Computed values

Experiment gives unstrained WN (hexagonal, P-6m2) a density of 15940 kg/m³. When WN (P63mc) (+1.2% biaxial strain in the (10-10) plane) is calculated with GGA-PBEsol, the unit-cell edge length c is 6.493 Å, the theoretical density is 14.04 g/cm^3, the ⟨d$_{NN}$⟩ is 2.012 Å, the minimum first-shell coordination distance d$_{min}$ of N is 2.012 Å, the maximum distance from N to its first-shell neighbors is 2.078 Å and the relative change in the (10$\bar{1}$0) interplanar spacing is -1.490 %. We ran PBE+D3(BJ) on ordered GeS$_{1.5}$Se$_{0.5}$ (P3m1) (remark: doubtful) and found that its unit-cell edge length c is 11.59 Å. We ran r2SCAN meta-GGA on Ba3Sn2TiO9 (P4/mmm) (-0.8% biaxial strain in the (100) plane) and found that its unit-cell edge length c is 12.15 Å, its theoretical density is 6.873 g/cm^3, its ⟨d$_{NN}$⟩ is 2.182 Å, its minimum first-shell coordination distance d$_{min}$ of Sn is 2.031 Å, its maximum distance from Sn to its first-shell neighbors is 2.077 Å and its relative change in the (100) interplanar spacing is 0.537 %. We ran GGA-PBEsol on ordered Cd$_{0.5}$Zn$_{0.5}$SiO$_{3}$ (R3) (+2% axial strain in the [1$\bar{1}$00] direction) and found that its unit-cell edge length c is 14.45 Å, its theoretical density is 5.550 g/cm^3, its ⟨d$_{NN}$⟩ is 1.843 Å, its minimum first-shell coordination distance d$_{min}$ of Cd is 2.155 Å, its maximum distance from Cd to its first-shell neighbors is 2.471 Å and its mean ε$_{trans}$ is -0.578 %. We ran GGA-PBEsol on TiSiO4 (P63) (remark: doubtful) and found that its unit-cell edge length c is 9.121 Å and its avg. NN distance at the Ti site (4 neighbors) is 1.797 Å. When ordered Na$_{0.5}$Li$_{0.5}$NbO$_{3}$ (R3) (biaxially strained by +0.5% in the (10$\bar{1}$0) plane) is calculated with GGA-PBE, the unit-cell edge length c is 14.07 Å, the theoretical density is 4.372 g/cm^3, the ⟨d$_{NN}$⟩ is 1.957 Å, the minimum first-shell coordination distance d$_{min}$ of Li is 2.164 Å, the maximum distance from Li to its first-shell neighbors is 2.323 Å and the relative change in the (10$\bar{1}$0) interplanar spacing is -0.312 %. As measured, unstrained MgTe (wurtzite, P63mc) has a = 4.54, c = 7.39 Å (298 K) and a density of 3.85 g/cm³. When wurtzite magnesium telluride (P6$_{3}$mc) (biaxially strained by +1.5% in the (10$\bar{1}$0) plane) is calculated with GGA-PBE, the unit-cell edge length c is 7.611 Å, the theoretical density is 3.605 g/cm^3, the ⟨d$_{NN}$⟩ is 2.821 Å, the minimum first-shell coordination distance d$_{min}$ of Te is 2.821 Å, the maximum distance from Te to its first-shell neighbors is 2.845 Å and the relative change in the (10$\bar{1}$0) interplanar spacing is -1.449 %. We ran GGA-PBEsol on ordered RuGe$_{0.25}$Si$_{0.75}$ (R3) (biaxially strained by +2.4% in the (11$\bar{2}$0) plane) and found that its unit-cell edge length c is 8.451 Å, its theoretical density is 8.563 g/cm^3, its ⟨d$_{NN}$⟩ is 2.395 Å, its minimum first-shell coordination distance d$_{min}$ of Si is 2.375 Å, its maximum distance from Si to its first-shell neighbors is 3.045 Å and its relative change in the (11$\bar{2}$0) interplanar spacing is -1.672 %. Experimentally, unstrained NiZr2 (I4/mcm) has a density of 7.234 g/cm³ (single crystal, 293 K). Experimentally, unstrained NiZr2 (CuAl2 type, I4/mcm) has a = 6.47, c = 5.24 Å (X-ray diffraction). We ran GGA-PBE on C16 NiZr$_{2}$ (I4/mcm) (-1.5% axial strain in the [100] direction) and found that its unit-cell edge length c is 5.252 Å, its theoretical density is 7.250 g/cm^3, its ⟨d$_{NN}$⟩ is 2.704 Å, its minimum first-shell coordination distance d$_{min}$ of Zr is 2.743 Å, its maximum distance from Zr to its first-shell neighbors is 3.466 Å and its mean ε$_{trans}$ is 0.656 %. We ran GGA-PBE on Al2AsP (P3m1) (+3% biaxial strain in the (10-10) plane) and found that its unit-cell edge length c is 6.707 Å, its theoretical density is 2.874 g/cm^3, its ⟨d$_{NN}$⟩ is 2.435 Å, its minimum first-shell coordination distance d$_{min}$ of As is 2.463 Å, its maximum distance from As to its first-shell neighbors is 2.544 Å and its relative change in the (10$\bar{1}$0) interplanar spacing is -1.741 %. When SnAu$_{2}$InAg (P3m1) (biaxially strained by +2.4% in the (10$\bar{1}$0) plane) is calculated with GGA-PBE, the unit-cell edge length c is 6.269 Å, the theoretical density is 10.70 g/cm^3, the ⟨d$_{NN}$⟩ is 2.829 Å, the minimum first-shell coordination distance d$_{min}$ of Sn is 2.837 Å, the maximum distance from Sn to its first-shell neighbors is 3.691 Å and the relative change in the (10$\bar{1}$0) interplanar spacing is -3.583 %. We ran GGA-PBE on CrK$_{3}$F$_{7}$ (P4/mbm) (+3% axial strain in the [100] direction) and found that its unit-cell edge length c is 5.602 Å, its theoretical density is 2.718 g/cm^3, its ⟨d$_{NN}$⟩ is 2.163 Å, its minimum first-shell coordination distance d$_{min}$ of Cr is 1.828 Å, its maximum distance from Cr to its first-shell neighbors is 1.882 Å and its mean ε$_{trans}$ is -0.675 %. We ran PBE+D3(BJ) on AsSbSe$_{2}$Te (R3m) (remark: doubtful) and found that its unit-cell edge length c is 27.99 Å. Experiment gives unstrained MoP (P-6m2) a density of 7.34 g/cm³. Experiment gives unstrained MoP (WC type, hexagonal, P-6m2) a = 3.23, c = 3.207 Å. When MoP (P-6m2) (-2% biaxial strain in the (10-10) plane) is calculated with GGA-PBE, the unit-cell edge length c is 3.131 Å, the theoretical density is 7.422 g/cm^3, the ⟨d$_{NN}$⟩ is 2.433 Å, the minimum first-shell coordination distance d$_{min}$ of Mo is 2.433 Å, the maximum distance from Mo to its first-shell neighbors is 2.448 Å and the relative change in the (10$\bar{1}$0) interplanar spacing is 1.714 %. When Pb2HfRuO6 (I4/m) (-1.2% biaxial strain in the (110) plane) is calculated with GGA-PBEsol, the unit-cell edge length c is 7.975 Å, the theoretical density is 10.37 g/cm^3, the ⟨d$_{NN}$⟩ is 2.099 Å, the minimum first-shell coordination distance d$_{min}$ of Hf is 2.033 Å, the maximum distance from Hf to its first-shell neighbors is 2.075 Å and the relative change in the (110) interplanar spacing is 0.788 %. We ran GGA-PBE on Li2GeWO6 (R-3) (+2.4% biaxial strain in the (10-10) plane) and found that its unit-cell edge length c is 13.55 Å, its theoretical density is 5.993 g/cm^3, its ⟨d$_{NN}$⟩ is 1.940 Å, its minimum first-shell coordination distance d$_{min}$ of O is 1.903 Å, its maximum distance from O to its first-shell neighbors is 2.033 Å and its relative change in the (10$\bar{1}$0) interplanar spacing is -1.351 %. We ran DFT-LDA on Al$_{3}$PAs$_{2}$ (I$\bar{4}$m2) (+1.5% axial strain in the [100] direction) and found that its unit-cell edge length c is 16.57 Å, its theoretical density is 3.320 g/cm^3, its ⟨d$_{NN}$⟩ is 2.408 Å, its minimum first-shell coordination distance d$_{min}$ of Al is 2.378 Å, its maximum distance from Al to its first-shell neighbors is 2.444 Å and its mean ε$_{trans}$ is -0.402 %. We ran GGA-PBEsol on Ni$_{4}$CoSi$_{10}$ (I4/mmm) (-3% axial strain in the [100] direction) and found that its unit-cell edge length c is 27.40 Å, its theoretical density is 4.990 g/cm^3, its ⟨d$_{NN}$⟩ is 2.301 Å, its minimum first-shell coordination distance d$_{min}$ of Si is 2.283 Å, its maximum distance from Si to its first-shell neighbors is 2.794 Å and its mean ε$_{trans}$ is 1.088 %. When ordered In$_{0.5}$Ga$_{0.5}$AlO$_{3}$ (R3) (biaxially strained by -3.6% in the (10$\bar{1}$0) plane) is calculated with GGA-PBEsol, the unit-cell edge length c is 13.07 Å, the theoretical density is 5.922 g/cm^3, the ⟨d$_{NN}$⟩ is 1.876 Å, the minimum first-shell coordination distance d$_{min}$ of Ga is 1.879 Å, the maximum distance from Ga to its first-shell neighbors is 2.150 Å and the relative change in the (10$\bar{1}$0) interplanar spacing is 2.958 %. When ordered Sn$_{0.25}$Si$_{0.25}$Ge$_{0.5}$ (P$\bar{4}$m2) (biaxially strained by +0.75% in the (100) plane) is calculated with GGA-PBE, the unit-cell edge length c is 5.978 Å, the theoretical density is 4.676 g/cm^3, the ⟨d$_{NN}$⟩ is 2.522 Å, the minimum first-shell coordination distance d$_{min}$ of Ge is 2.476 Å, the maximum distance from Ge to its first-shell neighbors is 2.654 Å and the relative change in the (100) interplanar spacing is -0.382 %. We ran r2SCAN meta-GGA on ZnCd$_{4}$MgS$_{6}$ (P3m1) (biaxially strained by +2.4% in the (10$\bar{1}$0) plane) and found that its unit-cell edge length c is 20.52 Å, its theoretical density is 4.134 g/cm^3, its ⟨d$_{NN}$⟩ is 2.483 Å, its minimum first-shell coordination distance d$_{min}$ of Cd is 2.541 Å, its maximum distance from Cd to its first-shell neighbors is 2.577 Å and its relative change in the (10$\bar{1}$0) interplanar spacing is -2.556 %. When Sn$_{2}$AuCu$_{2}$Ag (I4mm) (biaxially strained by +1% in the (100) plane) is calculated with GGA-PBE, the unit-cell edge length c is 12.95 Å, the theoretical density is 9.723 g/cm^3, the ⟨d$_{NN}$⟩ is 2.735 Å, the minimum first-shell coordination distance d$_{min}$ of Cu is 2.678 Å, the maximum distance from Cu to its first-shell neighbors is 2.972 Å and the relative change in the (100) interplanar spacing is -1.145 %. When PtPd2 (I4/mmm) (-2% uniaxial strain along [100]) is calculated with GGA-PBE, the unit-cell edge length c is 12.03 Å, the theoretical density is 14.77 g/cm^3, the ⟨d$_{NN}$⟩ is 2.732 Å, the minimum first-shell coordination distance d$_{min}$ of Pt is 2.732 Å, the maximum distance from Pt to its first-shell neighbors is 2.799 Å and the mean ε$_{trans}$ is 0.738 %. When Cu$_{3}$TlO$_{2}$ (R$\bar{3}$m) is calculated with GGA-PBEsol (remark: doubtful), the unit-cell edge length c is 10.04 Å and the avg. NN distance at the Tl site (2 neighbors) is 2.612 Å.